isolated slab with 6 metal-atom layers built from bulk ferroelectric Pca21 ZrO₂ in the (111) orientation, P ∥ c, 1 × (OH⁻ at +P, H⁺ at −P), 2 Al_Zr + 1 V_O per 46 Å² cell, dopants mid-film
functional: one-shot HSE06 on r2SCAN+rVV10 orbitals and geometries
remark: not checked against measurements
dissolution energy of α-Al₂O₃ in the host, with monoclinic ZrO₂ expelled: 1.246 eV per Al

m-HfO₂ (-111) slab in vacuum (P21/c, 6 cation layers), with 2 H2O taken up on each face, doped with 1 Al for Hf and 1 interstitial H per 44 Å² cell, dopants in the second cation layer
functional: LDA on r2SCAN+rVV10 geometries
remark: not checked against measurements
Al dopant formation energy with α-Al2O3 and H₂O as sources and monoclinic HfO₂ as sink: 0.748 eV per Al